At the r2SCAN level, Na4PbO3 [Cc, no. 9] shows a mean distance from the Pb site to its 3 nearest neighbours of 2.156 Å.

At the PBE level, BaAl2PbO6 [R32, no. 155] (remark: doubtful) shows a mean distance from the Pb site to its 3 nearest neighbours of 2.233 Å.

According to r2SCAN, a nanosheet of lead monoxide (PbO) (on the lattice of SnO) (remark: doubtful: two programs disagree under PBEsol) has a mean distance from the Pb site to its 3 nearest neighbours of 2.240 Å.